First-principles data

amorphous HfO₂ film surface with an areal OH density of 6.7/nm², reaction O-H* + Ru(dmbd)(CO)3 → O-Ru(CO)3(dmbd·H)* (Ru(dmbd)(CO)3 = tricarbonyl(2,3-dimethylbutadiene)ruthenium), 1.19 nm² cell
functional: rev-vdW-DF2//r²SCAN+rVV10
remark: r2SCAN+rVV10 missed its lab check on barriers; a lower path may exist; one patch of a glass that a learned potential made
surface reaction barrier starting from the adsorbed state: 1.84 eV
E_TS − E(separated reactants): 0.98 eV

Si-Ge bond-breaking step in wet etching of SiGe (modeled by the SiH₂(GeH₃)-GeH₃ cluster) by liquid water, 3 further explicit waters, in pure water, associative path
functional: LC-ωPBE-D3(BJ)/SMD//B3LYP-D4
remark: this method missed its lab check
free energy of the pre-reaction complex with respect to the isolated reactants at 25 °C: 17.5 kJ mol⁻¹
ΔG(INT1, adduct) at 25 °C relative to separated reactants: 120.2 kJ mol⁻¹
ΔG‡(TS2) with respect to the separated reactants for Si–Ge bond scission at 25 °C: 126.6 kJ mol⁻¹
Gibbs free energy of the second intermediate (bond cleaved, new group on the central atom) relative to the separated reactants at 25 °C: 113.9 kJ mol⁻¹
G(TS3, 2 H transfers) − ΣG(isolated reactants) at 25 °C: 110.0 kJ mol⁻¹
Gibbs free energy of the product complex relative to the separated reactants at 25 °C: -30.6 kJ mol⁻¹

gas-phase ion-pair formation e⁻ + InH(NMe2)2 → In(NMe2)2⁺ + H⁻ + e⁻
functional: PBE0-D3(BJ)//ωB97X-D3(BJ)
remark: not checked against measurements; a ground state's spin is unsure
thermochemical threshold E_th(0 K): 8.62 eV

rock-salt MgO, Al_Mg, charge +1
functional: HSE
Al-O bond length (6 nearest O atoms): 1.97 Å
force constant k of the Al–O stretch (6 nearest O atoms): 1.0 eV/Å²

SiHI₃* → SiHI₂* + I* on Co/Si-terminated CoSi(100)
functional: rev-vdW-DF2
remark: this method missed its lab check; the barrier may be too low, as DFT didn't follow the whole path; it probably has a faster way to split
apparent activation energy relative to the gas-phase reactant: -2.59 eV

amorphous SiO₂ film surface with an areal OH density of 4.1/nm², reaction CH3O3S* + H* → MeSO3H at a full inhibitor layer of methanesulfonic acid (bound by MeSO3H + OH* → CH3SO3* + H2O; 3.4 per nm²), 1.45 nm² cell
functional: ωB97M-V//r²SCAN+rVV10
remark: r2SCAN+rVV10 missed its lab check on layers' densities and losses; one patch of a glass that a learned potential made; the slab has a lower form
reaction energy to the separated products: 2.16 eV

HCOOH adsorbed on Mo(110) precovered with 1.7 PhEt per nm², 1.75 nm² cell, PhEt: ethylbenzene
functional: rev-vdW-DF2
remark: the search may have missed a lower arrangement of the layer
Bader charge on the adsorbate (net): -1.06 e
ΔΦ (after minus before adsorption): -0.08 eV
highest harmonic wavenumber of the adsorbate: 3478 1/cm

elementary step Ir(CO)* → Ir* + CO* on the Al/Ir-terminated IrAl(110) slab
functional: harmonic transition-state theory on r²SCAN+rVV10//rev-vdW-DF2
remark: the same calculation in rev-vdW-DF2 missed its lab check on barriers
base-10 logarithm of the forward reaction rate constant in s⁻¹ at 200 °C: 6.0
base-10 logarithm of the forward reaction rate constant in s⁻¹ at 300 °C: 7.2
base-10 logarithm of the forward reaction rate constant in s⁻¹ at 400 °C: 8.0
log10(k_rev/s⁻¹) at 300 °C, per site at unit coverages: 8.5

rs-Al₀.₆₇Sc₀.₃₃N with 4.17 cation% Lu, stress-free, one quasi-random Al30Sc16Lu2N48 cell
functional: r²SCAN+rVV10
effective coordination of N atoms: 5.8
mean bond length at N sites: 2.110 Å

elementary step SiF₂CH₃* + * → SiFCH₃* + F* on NiSi₂(111) with Si termination
functional: r²SCAN+rVV10//rev-vdW-DF2
remark: the same calculation in rev-vdW-DF2 missed its lab check
intrinsic activation energy of the surface step, from the adsorbed reactant: 0.98 eV

fluorinated monoclinic ZrO2(-111), with 18.0 F per nm², reaction Zr(acac)3* + F* → Zr vacancy + ZrF(acac)3(g) at a top Zr atom (originally bonded to already come out onto the surface, 6.4 Å from its site, and has 6 F), in a rebuilt form of the surface, 1.33 nm² cell
functional: HSE06-D3(BJ)//r²SCAN+rVV10
remark: not checked against measurements; includes a rearrangement of the surface; the surface has many rebuilt forms, and lower ones may exist; the surface is metastable, as it has a lower form
etch product desorption energy: 3.97 eV

gaseous MoOF2, name: difluorooxomolybdenum
functional: ωB97M-V//ωB97X-D3(BJ)
remark: not checked against measurements
vertical ionisation energy (VIE): 10.11 eV
adiabatic ionization energy: 9.61 eV
vertical electron affinity: 1.61 eV
adiabatic electron affinity EA_ad: 1.73 eV
VDE of the anion: 1.82 eV